DFT results

r²SCAN predicts that KBiF4(101) [P4/mmm] has a valence band maximum below the vacuum level of 7.2 eV. r²SCAN gives spinel zinc gallate(100) a valence band maximum below the vacuum level of 6.3 eV. r²SCAN+rVV10 gives chalcopyrite magnesium germanium arsenide(110) a valence band maximum below the vacuum level of 5.4 eV. r²SCAN predicts that the (20-1) surface of α-Ga4GeO8 [C2/m] has a valence band maximum below the vacuum level of 8.2 eV. r²SCAN gives chalcopyrite BeSiAs2(110) [I-42d] a valence band maximum below the vacuum level of 5.5 eV. r²SCAN gives the (11-20) surface of CdAlBiTe [R3m] a valence band maximum below the vacuum level of 5.0 eV.